Computed values

| Formula | Space group | Functional | Volume [Å³/atom] |
|---|---|---|---|
| KBiIF3 | C2/m, No. 12 | r2SCAN | 23 |
| ScNbP | Pnma | r2SCAN | 17 |
| TlCu2MnCl8 | P-1, No. 2 | r2SCAN+U+rVV10 | 24 |
| Ca2SiS4 | P21 | r2SCAN | 22 |
| MgMn2Si4O12 | C2, No. 5 | r2SCAN+U | 11 |
| Y6PtIn2 | P-62m | r2SCAN | 28 |
| KNiRhS3 | P2_1/m, No. 11 | r2SCAN | 20 |
| Ba5Pd2 | C2/c, No. 15 | r2SCAN | 43 |
| Y4Pd2Ag | R-3m, No. 166 | r2SCAN | 25 |
| Mg2RhGa6 | P-3m1, No. 164 | r2SCAN | 17 |
| La3Y2Ag3 | Immm, No. 71 | r2SCAN | 29 |
| Ba2CeAg5S6 | C2/m, No. 12 | r2SCAN | 24 |